Relaxed structures from a DFT study of interstitial H at the Al core of the 30° Shockley partial in AlAs (F-43m)

They can include metastable forms and reference structures, such as a clean host or a free molecule. Learned potentials proposed many of the starting structures, and made any amorphous part.

The defect in the perfect supercell (Al288As288H, net moment 1 μB), relaxed in r2SCAN:
577
Lattice="20.8685 -19.675 0 20.8685 19.675 0 0 0 16.0646" pbc="T T T"
As 20.874 -17.214 0.001
Al 23.193 -16.395 0.001
As 16.235 -13.938 0.001
As 23.192 -13.936 0.001
Al 18.553 -13.117 0.001
Al 25.51 -13.116 0
As 11.598 -10.658 0.001
As 18.553 -10.657 0
As 25.509 -10.658 0
Al 13.916 -9.838 0.001
Al 20.872 -9.837 0
Al 27.827 -9.836 0.001
As 13.916 -7.378 0.001
As 20.872 -7.378 0
As 27.828 -7.378 0.001
Al 9.28 -6.558 0.001
Al 16.235 -6.558 0
Al 23.19 -6.558 0
As 9.28 -4.099 0.001
As 16.235 -4.099 0
As 23.19 -4.099 0
As 37.115 -4.102 0.011
Al 4.644 -3.278 0.001
Al 11.599 -3.279 0.001
Al 18.554 -3.279 0
Al 25.508 -3.279 -0.001
As 32.466 -0.858 0.001
As 4.643 -0.819 0.001
As 11.598 -0.819 0.001
As 18.554 -0.819 0.001
As 25.509 -0.819 0
As 39.426 -0.818 0.002
Al 0.008 0.002 0.001
Al 6.962 0.001 0.001
Al 13.917 0.001 0
Al 20.872 0.001 0
Al 27.828 0 0
Al 34.773 -0.007 0.005
As 6.962 2.46 0.001
As 13.917 2.46 0.001
As 20.873 2.46 0.001
As 27.829 2.46 0
As 34.783 2.454 0.001
Al 9.28 3.28 0.001
Al 16.236 3.28 0.001
Al 23.191 3.28 0.001
Al 30.149 3.278 0.001
Al 37.102 3.278 0.001
As 9.28 5.739 0
As 16.236 5.739 0.002
As 23.192 5.739 0.001
As 30.148 5.738 0.001
Al 11.599 6.56 0
Al 18.554 6.558 0.002
Al 25.51 6.559 0.001
Al 32.466 6.558 0.001
As 11.599 9.019 -0.002
As 18.555 9.018 0.003
As 25.511 9.018 0.001
Al 13.923 9.826 0.003
Al 20.874 9.838 0.002
Al 27.829 9.838 0.001
As 13.943 12.281 0.016
As 20.875 12.297 0.003
As 27.83 12.297 0.001
Al 16.251 13.111 0.004
Al 23.193 13.117 0.002
As 23.194 15.576 0.002
Al 18.564 16.398 0.004
Al 19.715 -16.394 2.009
As 19.714 -13.935 2.009
As 26.671 -13.935 2.008
Al 15.076 -13.117 2.009
Al 22.033 -13.116 2.009
As 15.076 -10.657 2.009
As 22.032 -10.657 2.008
As 28.99 -10.655 2.007
Al 10.439 -9.838 2.009
Al 17.394 -9.837 2.008
Al 24.351 -9.837 2.008
As 10.439 -7.378 2.009
As 17.394 -7.378 2.008
As 24.349 -7.378 2.008
As 31.312 -7.373 2
Al 12.757 -6.558 2.009
Al 19.713 -6.558 2.008
Al 26.668 -6.559 2.006
Al 33.633 -6.555 2.004
As 5.803 -4.098 2.009
As 12.758 -4.099 2.009
As 19.713 -4.098 2.008
As 26.666 -4.099 2.008
As 33.641 -4.096 2.023
Al 8.121 -3.279 2.009
Al 15.076 -3.279 2.008
Al 22.031 -3.279 2.008
Al 28.983 -3.275 2.008
Al 35.953 -3.273 2.017
As 1.166 -0.819 2.01
As 8.121 -0.819 2.009
As 15.076 -0.819 2.009
As 22.032 -0.819 2.008
As 28.988 -0.817 2.008
As 35.947 -0.816 2.01
Al 3.485 0.001 2.009
Al 10.439 0.001 2.009
Al 17.395 0.001 2.009
Al 24.35 0.001 2.008
Al 31.312 -0.008 2
Al 38.266 0.003 2.01
As 3.484 2.46 2.009
As 10.439 2.46 2.009
As 17.395 2.46 2.009
As 24.351 2.46 2.009
As 31.308 2.454 2.006
As 38.264 2.461 2.009
Al 5.803 3.28 2.009
Al 12.758 3.28 2.009
Al 19.713 3.28 2.009
Al 26.669 3.28 2.008
Al 33.625 3.278 2.008
As 12.758 5.739 2.008
As 19.714 5.739 2.01
As 26.67 5.739 2.009
As 33.626 5.738 2.009
Al 8.121 6.56 2.008
Al 15.077 6.556 2.012
Al 22.032 6.559 2.009
Al 28.988 6.558 2.009
As 15.079 9.014 2.015
As 22.033 9.018 2.01
As 28.989 9.018 2.009
Al 10.44 9.843 2.006
Al 17.396 9.836 2.012
Al 24.351 9.838 2.01
As 17.401 12.296 2.017
As 24.352 12.297 2.01
Al 19.719 13.117 2.013
Al 26.671 13.117 2.009
As 19.719 15.576 2.012
Al 22.037 16.397 2.01
As 20.874 -17.215 4.017
Al 23.193 -16.395 4.017
As 16.236 -13.936 4.017
As 23.192 -13.935 4.016
Al 18.554 -13.116 4.017
Al 25.511 -13.115 4.016
As 11.598 -10.658 4.017
As 18.554 -10.657 4.016
As 25.511 -10.656 4.016
Al 13.916 -9.837 4.017
Al 20.872 -9.837 4.016
Al 27.83 -9.836 4.015
As 13.916 -7.378 4.017
As 20.872 -7.378 4.016
As 27.831 -7.377 4.014
Al 9.28 -6.558 4.017
Al 16.235 -6.558 4.016
Al 23.19 -6.558 4.016
Al 30.151 -6.558 4.009
As 9.28 -4.099 4.017
As 16.235 -4.099 4.016
As 23.19 -4.099 4.016
As 30.149 -4.098 4.012
As 37.11 -4.1 4.021
Al 4.644 -3.278 4.017
Al 11.599 -3.279 4.017
Al 18.553 -3.278 4.016
Al 25.508 -3.279 4.015
Al 32.468 -3.275 4.018
As 4.644 -0.819 4.017
As 11.599 -0.819 4.017
As 18.554 -0.819 4.017
As 25.51 -0.819 4.016
As 32.466 -0.817 4.016
As 39.424 -0.819 4.017
Al 0.006 0.001 4.017
Al 6.962 0.001 4.017
Al 13.917 0.001 4.016
Al 20.872 0.001 4.016
Al 27.828 0.002 4.015
Al 34.786 0 4.018
As 6.962 2.46 4.017
As 13.917 2.46 4.017
As 20.873 2.46 4.017
As 27.829 2.461 4.016
As 34.785 2.46 4.017
Al 9.28 3.28 4.016
Al 16.236 3.279 4.018
Al 23.191 3.28 4.016
Al 30.149 3.277 4.014
Al 37.104 3.28 4.017
As 9.28 5.74 4.016
As 16.236 5.738 4.02
As 23.191 5.739 4.017
As 30.148 5.737 4.016
Al 11.599 6.56 4.016
Al 18.555 6.558 4.019
Al 25.51 6.559 4.017
Al 32.466 6.558 4.016
As 11.599 9.019 4.015
As 18.555 9.018 4.02
As 25.51 9.018 4.018
Al 13.918 9.839 4.021
Al 20.874 9.838 4.019
Al 27.829 9.838 4.017
As 13.916 12.297 4.022
As 20.876 12.297 4.021
As 27.829 12.297 4.017
Al 16.235 13.115 4.022
Al 23.194 13.117 4.019
As 23.195 15.577 4.018
Al 18.558 16.396 4.019
Al 19.714 -16.395 6.025
As 19.714 -13.936 6.024
As 26.67 -13.935 6.024
Al 15.076 -13.116 6.025
Al 22.033 -13.116 6.024
As 15.076 -10.657 6.025
As 22.032 -10.657 6.024
As 28.989 -10.656 6.024
Al 10.439 -9.837 6.025
Al 17.394 -9.837 6.024
Al 24.351 -9.837 6.024
As 10.439 -7.378 6.025
As 17.394 -7.378 6.024
As 24.351 -7.377 6.023
As 31.308 -7.377 6.02
Al 12.758 -6.558 6.025
Al 19.712 -6.558 6.024
Al 26.67 -6.558 6.022
Al 33.627 -6.56 6.031
As 5.803 -4.099 6.025
As 12.758 -4.099 6.025
As 19.712 -4.098 6.024
As 26.669 -4.098 6.022
As 33.628 -4.1 6.022
Al 8.122 -3.279 6.025
Al 15.076 -3.279 6.024
Al 22.03 -3.278 6.023
Al 28.988 -3.279 6.019
Al 35.946 -3.279 6.026
As 1.165 -0.819 6.025
As 8.121 -0.819 6.025
As 15.076 -0.819 6.025
As 22.031 -0.819 6.024
As 28.988 -0.819 6.023
As 35.946 -0.819 6.026
Al 3.484 0.001 6.025
Al 10.44 0.001 6.025
Al 17.395 0.001 6.025
Al 24.35 0.001 6.023
Al 31.306 0.002 6.023
Al 38.264 0.001 6.025
As 3.483 2.46 6.025
As 10.439 2.46 6.024
As 17.395 2.46 6.027
As 24.351 2.46 6.024
As 31.307 2.461 6.024
As 38.264 2.46 6.025
Al 5.802 3.28 6.025
Al 12.758 3.28 6.024
Al 19.713 3.28 6.026
Al 26.669 3.281 6.024
Al 33.626 3.28 6.024
As 12.758 5.74 6.024
As 19.714 5.739 6.027
As 26.67 5.739 6.025
As 33.626 5.739 6.025
Al 8.121 6.559 6.024
Al 15.076 6.559 6.027
Al 22.032 6.559 6.026
Al 28.988 6.559 6.023
As 15.076 9.018 6.029
As 22.033 9.018 6.027
As 28.989 9.018 6.025
Al 10.439 9.838 6.023
Al 17.395 9.838 6.028
Al 24.351 9.838 6.026
As 17.395 12.297 6.03
As 24.352 12.297 6.027
Al 19.714 13.117 6.028
Al 26.671 13.117 6.026
As 19.717 15.576 6.027
Al 22.035 16.397 6.026
As 20.874 -17.215 8.033
Al 23.192 -16.395 8.033
As 16.236 -13.936 8.033
As 23.192 -13.936 8.033
Al 18.554 -13.116 8.032
Al 25.511 -13.116 8.032
As 11.598 -10.657 8.033
As 18.554 -10.657 8.032
As 25.51 -10.657 8.032
Al 13.917 -9.837 8.033
Al 20.873 -9.837 8.032
Al 27.829 -9.837 8.031
As 13.917 -7.378 8.033
As 20.872 -7.378 8.032
As 27.828 -7.377 8.031
Al 9.28 -6.558 8.033
Al 16.235 -6.558 8.033
Al 23.19 -6.558 8.03
Al 30.148 -6.558 8.027
As 9.28 -4.099 8.033
As 16.235 -4.098 8.033
As 23.19 -4.098 8.031
As 30.146 -4.098 8.028
As 37.105 -4.099 8.035
Al 4.645 -3.279 8.033
Al 11.599 -3.279 8.033
Al 18.553 -3.279 8.032
Al 25.508 -3.278 8.029
Al 32.465 -3.278 8.023
As 4.643 -0.819 8.033
As 11.599 -0.819 8.033
As 18.554 -0.819 8.033
As 25.509 -0.819 8.031
As 32.466 -0.819 8.031
As 39.424 -0.819 8.033
Al 0.006 0.001 8.033
Al 6.962 0.001 8.033
Al 13.917 0.001 8.033
Al 20.872 0.001 8.032
Al 27.827 0.001 8.03
Al 34.785 0.001 8.032
As 6.962 2.46 8.033
As 13.917 2.46 8.033
As 20.873 2.46 8.033
As 27.828 2.461 8.032
As 34.785 2.46 8.033
Al 9.28 3.28 8.033
Al 16.235 3.282 8.035
Al 23.192 3.28 8.033
Al 30.146 3.283 8.03
Al 37.104 3.28 8.033
As 9.28 5.739 8.032
As 16.235 5.742 8.037
As 23.192 5.739 8.034
As 30.147 5.741 8.032
Al 11.598 6.56 8.032
Al 18.554 6.559 8.035
Al 25.511 6.559 8.033
Al 32.467 6.559 8.033
As 11.598 9.019 8.032
As 18.554 9.019 8.037
As 25.511 9.018 8.034
Al 13.917 9.839 8.037
Al 20.872 9.838 8.035
Al 27.83 9.837 8.033
As 13.915 12.298 8.044
As 20.872 12.297 8.037
As 27.83 12.297 8.034
Al 16.234 13.116 8.038
Al 23.191 13.117 8.035
As 23.195 15.576 8.033
Al 18.555 16.396 8.034
Al 19.714 -16.395 10.041
As 19.713 -13.936 10.041
As 26.67 -13.936 10.04
Al 15.076 -13.116 10.041
Al 22.032 -13.116 10.04
As 15.076 -10.657 10.041
As 22.031 -10.657 10.04
As 28.988 -10.657 10.04
Al 10.439 -9.837 10.041
Al 17.395 -9.837 10.04
Al 24.35 -9.838 10.04
As 10.439 -7.378 10.041
As 17.394 -7.378 10.04
As 24.347 -7.378 10.039
As 31.307 -7.378 10.035
Al 12.758 -6.558 10.041
Al 19.713 -6.558 10.04
Al 26.665 -6.558 10.037
As 5.803 -4.099 10.041
As 12.758 -4.099 10.041
As 19.712 -4.099 10.04
As 26.665 -4.099 10.037
As 33.628 -4.103 10.027
Al 8.121 -3.279 10.041
Al 15.076 -3.279 10.041
Al 22.031 -3.279 10.039
Al 28.982 -3.278 10.033
Al 35.946 -3.275 10.041
As 1.166 -0.819 10.041
As 8.121 -0.819 10.041
As 15.076 -0.819 10.041
As 22.032 -0.819 10.04
As 28.986 -0.818 10.038
As 35.946 -0.818 10.04
Al 3.484 0.001 10.041
Al 10.44 0.001 10.041
Al 17.395 0 10.041
Al 24.35 0.001 10.04
Al 31.302 0.008 10.034
Al 38.266 0.001 10.041
As 3.483 2.46 10.041
As 10.44 2.46 10.041
As 17.395 2.46 10.041
As 24.351 2.46 10.041
As 31.306 2.465 10.039
As 38.264 2.46 10.041
Al 5.802 3.28 10.041
Al 12.758 3.28 10.04
Al 19.714 3.28 10.041
Al 26.669 3.28 10.04
Al 33.626 3.28 10.041
As 12.758 5.739 10.04
As 19.714 5.739 10.042
As 26.67 5.739 10.041
As 33.626 5.739 10.041
Al 8.12 6.559 10.041
Al 15.075 6.564 10.045
Al 22.033 6.559 10.042
Al 28.989 6.558 10.042
As 22.033 9.018 10.042
As 28.989 9.017 10.042
Al 10.438 9.837 10.04
Al 17.393 9.839 10.044
Al 24.352 9.838 10.042
As 17.389 12.298 10.049
As 24.352 12.297 10.042
Al 19.71 13.116 10.045
Al 26.671 13.117 10.041
As 19.719 15.576 10.039
Al 22.037 16.396 10.041
Al 33.628 -6.565 10.06
As 15.072 9.025 10.05
As 20.874 -17.214 12.049
Al 23.193 -16.395 12.049
As 16.235 -13.936 12.049
As 23.192 -13.936 12.049
Al 18.554 -13.116 12.049
Al 25.51 -13.117 12.048
As 11.598 -10.658 12.049
As 18.554 -10.657 12.049
As 25.509 -10.657 12.048
Al 13.917 -9.838 12.049
Al 20.872 -9.837 12.048
Al 27.828 -9.838 12.048
As 13.917 -7.378 12.049
As 20.872 -7.378 12.048
As 27.821 -7.379 12.046
Al 9.28 -6.558 12.049
Al 16.235 -6.558 12.049
Al 23.19 -6.558 12.048
Al 30.139 -6.564 12.036
As 9.28 -4.099 12.049
As 16.235 -4.099 12.049
As 23.189 -4.099 12.047
As 30.134 -4.102 12.044
As 37.117 -4.103 12.041
Al 4.644 -3.279 12.049
Al 11.599 -3.279 12.049
Al 18.554 -3.279 12.048
Al 25.506 -3.279 12.046
Al 32.434 -3.256 11.993
As 4.643 -0.819 12.049
As 11.599 -0.819 12.049
As 18.554 -0.819 12.049
As 25.509 -0.819 12.048
As 32.462 -0.804 12.046
As 39.425 -0.819 12.05
Al 0.007 0.001 12.049
Al 6.962 0.001 12.049
Al 13.917 0.001 12.049
Al 20.873 0.001 12.048
Al 27.827 0.002 12.047
Al 34.787 0 12.046
As 6.961 2.46 12.049
As 13.917 2.46 12.049
As 20.873 2.46 12.049
As 27.828 2.461 12.048
As 34.785 2.459 12.049
Al 9.28 3.28 12.049
Al 16.236 3.279 12.049
Al 23.192 3.28 12.049
Al 37.104 3.28 12.049
As 9.28 5.739 12.049
As 16.236 5.739 12.049
As 23.192 5.739 12.05
Al 11.599 6.558 12.048
Al 25.51 6.559 12.049
Al 32.467 6.558 12.05
As 11.6 9.016 12.046
As 25.511 9.018 12.05
Al 27.829 9.838 12.05
As 20.875 12.297 12.05
As 27.83 12.297 12.049
Al 23.193 13.117 12.05
As 23.194 15.576 12.049
Al 18.566 16.397 12.047
Al 30.148 3.277 12.051
As 30.148 5.737 12.05
Al 18.555 6.559 12.05
As 18.555 9.018 12.051
Al 20.873 9.837 12.05
Al 13.912 9.856 12.059
As 13.891 12.318 12.096
Al 16.22 13.11 12.058
As 31.282 -7.394 14.041
As 33.667 -4.029 13.985
Al 19.717 -16.393 14.057
As 19.714 -13.934 14.057
As 26.668 -13.938 14.057
Al 15.076 -13.117 14.057
Al 22.033 -13.115 14.057
As 15.076 -10.658 14.057
As 22.032 -10.656 14.057
As 28.984 -10.661 14.057
Al 10.439 -9.838 14.057
Al 17.394 -9.837 14.057
Al 24.35 -9.837 14.057
As 10.439 -7.378 14.057
As 17.394 -7.378 14.057
As 24.349 -7.378 14.056
Al 12.758 -6.558 14.057
Al 19.713 -6.558 14.057
Al 26.668 -6.56 14.059
Al 33.579 -6.522 14.14
As 5.803 -4.099 14.057
As 12.758 -4.099 14.057
As 19.713 -4.099 14.056
As 26.664 -4.1 14.054
Al 8.121 -3.279 14.057
Al 15.076 -3.279 14.057
Al 22.031 -3.279 14.056
Al 28.978 -3.273 14.053
Al 36.009 -3.256 14.057
As 1.166 -0.819 14.057
As 8.121 -0.819 14.057
As 15.076 -0.819 14.057
As 22.032 -0.819 14.056
As 28.986 -0.816 14.055
As 35.95 -0.805 14.06
Al 3.484 0 14.057
Al 10.439 0.001 14.057
Al 17.395 0.001 14.057
Al 24.35 0 14.056
Al 31.309 -0.007 14.069
Al 38.272 0.008 14.059
As 3.483 2.459 14.057
As 10.439 2.46 14.057
As 17.395 2.46 14.057
As 24.351 2.46 14.057
As 31.308 2.454 14.059
As 38.266 2.465 14.057
Al 5.802 3.279 14.057
Al 12.758 3.28 14.057
Al 19.714 3.28 14.057
Al 26.669 3.28 14.057
Al 33.625 3.277 14.059
As 12.758 5.739 14.057
As 19.714 5.739 14.058
As 26.67 5.739 14.057
As 33.626 5.737 14.057
Al 8.118 6.556 14.057
Al 15.077 6.557 14.057
Al 22.032 6.559 14.058
Al 28.989 6.558 14.058
As 15.078 9.016 14.056
As 22.033 9.018 14.058
As 28.989 9.018 14.058
Al 10.435 9.827 14.051
Al 17.396 9.837 14.06
Al 24.351 9.838 14.058
As 17.4 12.296 14.057
As 24.352 12.297 14.058
Al 19.717 13.116 14.058
Al 26.671 13.117 14.058
As 19.718 15.576 14.058
Al 22.036 16.397 14.058
H 32.775 -5.356 15.531
Al 30.151 -6.555 16.056
As 30.127 -4.096 16.059
Al 32.47 -3.351 16.058
